lanthanum antimonide (P-6m2) | Boltzmann transport with scattering in proportion to the density of states (r²SCAN's bands fitted to HSE06's, with spin-orbit coupling) | thermoelectric power of the undoped compound at 600 K, with relaxation time inversely proportional to the density of states 75 μV K⁻¹ | S (n-type, 10²⁰ cm⁻³, 600 K, τ ∝ 1/DOS) 7 μV K⁻¹ | S (p = 10²⁰ cm⁻³, T = 600 K, τ⁻¹ ∝ DOS) 45 μV K⁻¹
Mg2TiB6 (P6/mmm) | r²SCAN | G 152 GPa | elastic modulus 354 GPa